Ir(EtCp)(chd) adsorbed on Ir(211) precovered with 7.7 CO per nm², 1.82 nm² cell, chd: 1,3-cyclohexadiene / rev-vdW-DF2 (remark: an adsorbate's ring lies on the surface, and has nearly left its metal) / minimum Ir(ads)-Ir(surf) bond distance: 2.64 Å / d_min(C–Ir), adsorbate C to surface Ir: 2.12 Å / d_max(C-C) within the adsorbate: 1.53 Å / length of the longest Ir-C bond within the adsorbed species: 2.49 Å
IrCl(CO)3 adsorbed on Si-terminated IrSi(011) (axes b < a < c) precovered with 3.8 N(CH3)2 per nm², 1.57 nm² surface supercell / rev-vdW-DF2 (remark: it may split as it lands) / minimum Ir(ads)-Ir(surf) bond distance: 2.89 Å / d_min(C–Ir), adsorbate C to surface Ir: 1.96 Å / d_min(C–Si), adsorbate C to surface Si: 2.31 Å / d_min(O–Si), adsorbate O to surface Si: 1.82 Å / d_min(Cl–Si), adsorbate Cl to surface Si: 2.19 Å / length of the longest Ir-C bond within the adsorbed species: 2.32 Å